Simulation summary

At the HSE06 level, an O vacancy with 2 H atoms added near the interface between orthorhombic Hf$_{0.5}$Zr$_{0.5}$O$_2$(100) and amorphous SiO$_2$ (within non-crystalline SiO$_2$, 0.6 Å from interface no. 1) (remark: one site in one model; not checked against measurements) shows a binding energy (positive if bound) relative to 2 separate atoms of interstitial H 2.8 Å into the amorphous SiO2 (Fermi level at the CBM of orthorhombic Hf0.5Zr0.5O2) of -1.31 eV.